Within ωB97X-D3(BJ), the reactant complex of the gas-phase ligand exchange Sn(N(CH3)2)4 + SiH2Cl2 → Sn(N(CH3)2)3Cl + SiH2ClN(CH3)2 (singlet) is found to have an entropy with respect to the infinitely separated reactants (298 K, 1 bar) of -191.4 J/(mol K), a length of the extra nitrogen-silicon bond connecting the two reaction partners of 2.24 angstrom, a Mayer bond index of the additional N–Si bond joining the two reactants of 0.38 and a Σq_Hirshfeld (atoms of reactant 1) of 0.43 e. Within ωB97X-D3(BJ), the reactant complex of the gas-phase ligand exchange Cu(P(CH3)3)(acac) + Si2H6 → CuH(P(CH3)3) + CH3C(O)CHC(CH3)OSiH2SiH3 (singlet; acac: acetylacetonate) is found to have an entropy with respect to the infinitely separated reactants (298 K, 1 bar) of -167.7 J/(mol K) and a Σq_Hirshfeld (atoms of reactant 1) of 0.12 e. Within ωB97X-D3(BJ), the product complex of the gas-phase protolysis Ni(Me-amd)2 + HI → Ni(Me-amd)I + HMe-amd (singlet; HMe-amd: N,N'-dimethylacetamidine, Me-amd: N,N'-dimethylacetamidinate) is found to have an entropy with respect to the infinitely separated reactants (298 K, 1 bar) of -147.7 J/(mol K) and a Σq_Hirshfeld (atoms of reactant 1) of 0.21 e. Within ωB97X-D3(BJ), the reactant complex of the gas-phase ligand exchange Ru(C2H5)Cp(CO)2 + Al(CH3)3 → Ru(C2H5)(CH3)(CO)2 + Al(CH3)2Cp (singlet) is found to have an entropy with respect to the infinitely separated reactants (298 K, 1 bar) of -193.0 J/(mol K) and a Σq_Hirshfeld (atoms of reactant 1) of 0.30 e. Within ωB97X-D3(BJ), the product complex of the gas-phase ligand exchange Cu(acac)2 + Al(CH3)3 → Cu(acac)(CH3) + Al(acac)(CH3)2 (doublet; acac: acetylacetonate) is found to have an entropy with respect to the infinitely separated reactants (298 K, 1 bar) of -181.8 J/(mol K), a length of the extra oxygen-aluminum bond connecting the two reaction partners of 2.11 angstrom, a Mayer bond index of the additional O–Al bond joining the two reactants of 0.27, a Σq_Hirshfeld (atoms of reactant 1) of 0.34 e and a net unpaired spin population on the atoms from the first reactant of 0.76. Within ωB97X-D3(BJ), an intermediate of the gas-phase ligand exchange MoHCp(CO)3 + AlCl3 → MoHCl(CO)3 + AlCpCl2 (singlet, with both the old and the new bonds) is found to have an entropy with respect to the infinitely separated reactants (298 K, 1 bar) of -176.9 J/(mol K), a length of the extra molybdenum-chlorine bond connecting the two reaction partners of 2.64 angstrom, a Mayer bond index of the additional Mo–Cl bond joining the two reactants of 0.43 and a Σq_Hirshfeld (atoms of reactant 1) of 0.09 e. the prereaction complex for the ligand exchange MoO<sub>2</sub>(CH<sub>3</sub>)Cl(g) + Al(CH<sub>3</sub>)<sub>3</sub>(g) → MoO<sub>2</sub>(CH<sub>3</sub>)<sub>2</sub>(g) + Al(CH<sub>3</sub>)<sub>2</sub>Cl(g) (singlet) was studied in ωB97X-D3(BJ), where its entropy with respect to the infinitely separated reactants (298 K, 1 bar) equals -195.4 J/(mol K), its length of the extra oxygen-aluminum bond connecting the two reaction partners equals 1.80 angstrom, its Mayer bond index of the additional O–Al bond joining the two reactants equals 0.76 and its Σq_Hirshfeld (atoms of reactant 1) equals -0.13 e. Within ωB97X-D3(BJ), the reactant complex of the gas-phase oxidative addition Cu(hfac) + CH3OH → CuH(CH3O)(hfac) (singlet; hfac: hexafluoroacetylacetonate) is found to have an entropy with respect to the infinitely separated reactants (298 K, 1 bar) of -142.8 J/(mol K) and a Σq_Hirshfeld (atoms of reactant 1) of -0.18 e. the post-reaction complex for the gas-phase ligand metathesis WH<sub>2</sub>(O)F<sub>2</sub> + AlH<sub>3</sub> → WH<sub>3</sub>(O)F + AlH<sub>2</sub>F (singlet) was studied in ωB97X-D3(BJ) (ωB97X-V for some structures), where its entropy with respect to the infinitely separated reactants (298 K, 1 bar) equals -148.5 J/(mol K). Within ωB97X-D3(BJ), an intermediate of the gas-phase ligand exchange TaH(CH3O)4 + BH3 → TaH2(CH3O)3 + BH2OCH3 (singlet, with both the old and the new bonds) is found to have an entropy with respect to the infinitely separated reactants (298 K, 1 bar) of -166.1 J/(mol K), a length of the extra tantalum-boron bond connecting the two reaction partners of 2.62 angstrom, a Mayer bond index of the additional Ta–B bond joining the two reactants of 0.20 and a Σq_Hirshfeld (atoms of reactant 1) of 0.25 e. the reactant complex of the gas-phase abstraction Al(CH3CH(CH3)O)(CH3)2 + F → Al(CH3C(CH3)O)(CH3)2 + HF (doublet) was studied in ωB97X-D3(BJ), where its entropy with respect to the infinitely separated reactants (298 K, 1 bar) equals -122.3 J/(mol K), its length of the extra aluminum-fluorine bond connecting the two reaction partners equals 1.67 angstrom, its Mayer bond index of the additional Al–F bond joining the two reactants equals 1.04, its Σq_Hirshfeld (atoms of reactant 1) equals 0.32 e and its net unpaired spin population on the atoms from the first reactant equals 0.98. Within ωB97X-D3(BJ), the prereaction complex for the ligand exchange Ga(CH<sub>3</sub>)<sub>3</sub>(g) + SiCl(CH<sub>3</sub>)<sub>3</sub>(g) → Ga(CH<sub>3</sub>)<sub>2</sub>Cl(g) + Si(CH<sub>3</sub>)<sub>4</sub>(g) (singlet) is found to have an entropy with respect to the infinitely separated reactants (298 K, 1 bar) of -152.8 J/(mol K) and a Σq_Hirshfeld (atoms of reactant 1) of -0.18 e. Within ωB97X-D3(BJ), the reactant complex (RC) of the protolysis Ta(CH<sub>3</sub>O)<sub>2</sub>Br<sub>3</sub>(g) + CH<sub>3</sub>OH(g) → Ta(CH<sub>3</sub>O)<sub>3</sub>Br<sub>2</sub>(g) + HBr(g) (singlet) is found to have an entropy with respect to the infinitely separated reactants (298 K, 1 bar) of -155.6 J/(mol K) and a Σq_Hirshfeld (atoms of reactant 1) of -0.19 e. the prereaction complex for the ligand exchange TaH(CH<sub>3</sub>)<sub>3</sub>Cl(g) + BH<sub>3</sub>(g) → TaH<sub>2</sub>(CH<sub>3</sub>)<sub>3</sub>(g) + BH<sub>2</sub>Cl(g) (singlet) was studied in ωB97X-D3(BJ), where its entropy with respect to the infinitely separated reactants (298 K, 1 bar) equals -167.8 J/(mol K), its length of the extra tantalum-boron bond connecting the two reaction partners equals 2.26 angstrom, its Mayer bond index of the additional Ta–B bond joining the two reactants equals 0.69, its length of the extra tantalum-hydrogen bond connecting the two reaction partners equals 2.09 angstrom, its Mayer bond index of the additional Ta–H bond joining the two reactants equals 0.28 and its length of the extra hydrogen-boron bond connecting the two reaction partners equals 1.25 angstrom. Within ωB97X-D3(BJ), the reactant complex of the gas-phase insertion WBr5 + SiF2 → W(SiBrF2)Br4 (doublet) is found to have an entropy with respect to the infinitely separated reactants (298 K, 1 bar) of -168.4 J/(mol K), a length of the extra tungsten-fluorine bond connecting the two reaction partners of 2.22 angstrom, a Mayer bond index of the additional W–F bond joining the two reactants of 0.28, a Σq_Hirshfeld (atoms of reactant 1) of 0.08 e and a net unpaired spin population on the atoms from the first reactant of 0.97. Within ωB97X-D3(BJ), the product complex of the gas-phase ligand exchange IrCl3 + Al(C2H5)3 → Ir(C2H5)Cl2 + Al(C2H5)2Cl (triplet) is found to have an entropy with respect to the infinitely separated reactants (298 K, 1 bar) of -188.5 J/(mol K), a length of the extra chlorine-aluminum bond connecting the two reaction partners of 2.33 angstrom, a Mayer bond index of the additional Cl–Al bond joining the two reactants of 0.58, a Σq_Hirshfeld (atoms of reactant 1) of -0.03 e and a net unpaired spin population on the atoms from the first reactant of 1.90. Within ωB97X-D3(BJ), the product complex in the Hf(CH<sub>3</sub>O)<sub>3</sub>(HCHO) + NH<sub>3</sub> abstraction channel of the gas-phase Hf(CH<sub>3</sub>O)<sub>4</sub> + NH<sub>2</sub> reaction (doublet) is found to have an entropy with respect to the infinitely separated reactants (298 K, 1 bar) of -137.4 J/(mol K), a length of the extra hafnium-nitrogen bond connecting the two reaction partners of 2.41 angstrom, a Mayer bond index of the additional Hf–N bond joining the two reactants of 0.34, a Σq_Hirshfeld (atoms of reactant 1) of -0.09 e and a net unpaired spin population on the atoms from the first reactant of 0.99. Within ωB97X-D3(BJ), the product complex of the gas-phase ligand exchange WBr5 + SiH(CH3)3 → WHBr4 + SiBr(CH3)3 (doublet) is found to have an entropy with respect to the infinitely separated reactants (298 K, 1 bar) of -172.2 J/(mol K), a Σq_Hirshfeld (atoms of reactant 1) of -0.17 e and a net unpaired spin population on the atoms from the first reactant of 1.01. Within ωB97X-D3(BJ), the reactant complex (RC) of the protolysis WO(NH<sub>2</sub>)<sub>3</sub>Cl(g) + NH<sub>3</sub>(g) → WO(NH<sub>2</sub>)<sub>4</sub>(g) + HCl(g) (singlet) is found to have an entropy with respect to the infinitely separated reactants (298 K, 1 bar) of -135.3 J/(mol K) and a Σq_Hirshfeld (atoms of reactant 1) of -0.24 e. Within ωB97X-D3(BJ), the reactant complex of the gas-phase abstraction Cu(acac)2 + H → Cu(CH3C(O)CHC(CH2)O)(acac) + H2 (triplet; acac: acetylacetonate) is found to have an entropy with respect to the infinitely separated reactants (298 K, 1 bar) of -53.9 J/(mol K). the post-reaction complex for the gas-phase ligand metathesis GeCl<sub>3</sub>CH<sub>3</sub> + Al(CH<sub>3</sub>)<sub>3</sub> → GeCl<sub>2</sub>(CH<sub>3</sub>)<sub>2</sub> + Al(CH<sub>3</sub>)<sub>2</sub>Cl (singlet) was studied in ωB97X-D3(BJ), where its entropy with respect to the infinitely separated reactants (298 K, 1 bar) equals -163.5 J/(mol K), its length of the extra chlorine-aluminum bond connecting the two reaction partners equals 2.47 angstrom, its Mayer bond index of the additional Cl–Al bond joining the two reactants equals 0.41 and its Σq_Hirshfeld (atoms of reactant 1) equals -0.01 e. Within ωB97X-D3(BJ), the prereaction complex for the ligand exchange Ta(CH<sub>3</sub>)<sub>3</sub>Cl<sub>2</sub>(g) + SiCl(CH<sub>3</sub>)<sub>3</sub>(g) → Ta(CH<sub>3</sub>)<sub>2</sub>Cl<sub>3</sub>(g) + Si(CH<sub>3</sub>)<sub>4</sub>(g) (singlet) is found to have an entropy with respect to the infinitely separated reactants (298 K, 1 bar) of -161.3 J/(mol K) and a Σq_Hirshfeld (atoms of reactant 1) of -0.07 e. Within ωB97X-D3(BJ), the reactant complex (RC) of the protolysis TaI<sub>5</sub>(g) + PH<sub>3</sub>(g) → Ta(PH<sub>2</sub>)I<sub>4</sub>(g) + HI(g) (singlet) is found to have an entropy with respect to the infinitely separated reactants (298 K, 1 bar) of -152.9 J/(mol K) and a Σq_Hirshfeld (atoms of reactant 1) of -0.20 e. Within ωB97X-D3(BJ), the product complex of the gas-phase abstraction Pt(MeCp)(CH3)3 + O → Pt(cyclo[C(CH2)CHCHCHCH])(CH3)3 + OH (triplet) is found to have an entropy with respect to the infinitely separated reactants (298 K, 1 bar) of -101.9 J/(mol K), a Σq_Hirshfeld (atoms of reactant 1) of 0.18 e and a net unpaired spin population on the atoms from the first reactant of 1.05. the reactant complex of the gas-phase oxidative addition Ru(CO)3 + HF → RuHF(CO)3 (singlet) was studied in ωB97X-D3(BJ), where its entropy with respect to the infinitely separated reactants (298 K, 1 bar) equals -120.8 J/(mol K) and its Σq_Hirshfeld (atoms of reactant 1) equals -0.16 e. Within ωB97X-D3(BJ), the product complex of the gas-phase abstraction Ru(EtCp)(dmpd) + F → Ru(cyclo[C(CHCH3)CHCHCHCH])(dmpd) + HF (doublet; dmpd: 2,4-dimethylpentadienyl) is found to have an entropy with respect to the infinitely separated reactants (298 K, 1 bar) of -103.9 J/(mol K), a Σq_Hirshfeld (atoms of reactant 1) of 0.25 e and a net unpaired spin population on the atoms from the first reactant of 1.00. the reactant complex of the gas-phase ligand exchange Mo(N(CH3)2)4 + Al(CH3)3 → Mo(N(CH3)2)3(CH3) + Al(N(CH3)2)(CH3)2 (singlet) was studied in ωB97X-D3(BJ) (ωB97X-V for some structures) (remark: spin-contaminated), where its entropy with respect to the infinitely separated reactants (298 K, 1 bar) equals -220.0 J/(mol K). an intermediate of the gas-phase reaction Ti(N(CH3)2)4 + Si(NH2)4 → Ti(N(CH3)2)3(NH2) + Si(NH2)3(N(CH3)2) (singlet, with both the old and the new bonds; second reactant: a molecular model of an amino group; surface modeled: silicon nitride) was studied in ωB97X-D3(BJ), where its entropy with respect to the infinitely separated reactants (298 K, 1 bar) equals -241.3 J/(mol K), its length of the extra titanium-nitrogen bond connecting the two reaction partners equals 2.33 angstrom, its Mayer bond index of the additional Ti–N bond joining the two reactants equals 0.38 and its Σq_Hirshfeld (atoms of reactant 1) equals -0.04 e. the product complex of the gas-phase abstraction VCl4 + H → VCl3 + HCl (triplet) was studied in ωB97X-D3(BJ), where its entropy with respect to the infinitely separated reactants (298 K, 1 bar) equals -65.7 J/(mol K). the reactant complex of the gas-phase oxidative addition MoHCp(CO)2 + SiH2Cl2 → MoH2(SiHCl2)Cp(CO)2 (singlet) was studied in ωB97X-D3(BJ), where its entropy with respect to the infinitely separated reactants (298 K, 1 bar) equals -171.7 J/(mol K), its length of the extra molybdenum-chlorine bond connecting the two reaction partners equals 2.55 angstrom, its Mayer bond index of the additional Mo–Cl bond joining the two reactants equals 0.43, its length of the extra hydrogen-silicon bond connecting the two reaction partners equals 2.03 angstrom, its Mayer bond index of the additional H–Si bond joining the two reactants equals 0.22 and its Σq_Hirshfeld (atoms of reactant 1) equals -0.01 e. the reactant complex of the gas-phase oxidative addition Rh(C2H4)(acac) + CH4 → RhH(C2H4)(acac)(CH3) (singlet; acac: acetylacetonate) was studied in ωB97X-D3(BJ), where its entropy with respect to the infinitely separated reactants (298 K, 1 bar) equals -130.6 J/(mol K) and its Σq_Hirshfeld (atoms of reactant 1) equals -0.06 e. Within ωB97X-D3(BJ), the reactant complex of the gas-phase ligand exchange Ta(CH3)3Cl2 + GeH4 → TaH(CH3)2Cl2 + GeH3CH3 (singlet) is found to have an entropy with respect to the infinitely separated reactants (298 K, 1 bar) of -112.7 J/(mol K) and a Σq_Hirshfeld (atoms of reactant 1) of 0.00 e.